1. CuErS$_2$ [Pnma]: r²SCAN electron Frohlich coupling 1.40, electron polaron binding 47 meV, electron polaron mass 1.0 m_e, hole Frohlich coupling 1.41, hole polaron binding 47 meV, mean longitudinal polar phonon 33 meV